chalcopyrite zinc tin arsenide
functional: AMSET without the carriers' screening of phonons (r²SCAN's bands fitted to HSE06's, with spin-orbit coupling)
Seebeck coefficient with 10¹⁹ electrons per cm³ at 900 K by AMSET: -146 μV/K
rate at which polar phonons scatter electrons in the pure crystal at 900 K: 14.3 per ps
share of polar phonons in the pure crystal's scattering of electrons at 900 K: 86 %

Cu$_6$ZnAl$_3$ [No. 11]
functional: r2SCAN
magnetic moment: 0.00 μB/atom

RaTi$_2$O$_5$ [No. 5]
functional: r2SCAN
density: 6.35 g/cm³
energy above competing phases: 10 meV/atom
cohesive energy: 6.46 eV/atom

CaRu$_2$As$_2$ [No. 139]
functional: r2SCAN
density: 7.20 g/cm³
energy above competing phases: -89 meV/atom
cohesive energy: 4.82 eV/atom
states at Fermi level: 0.27 per eV per atom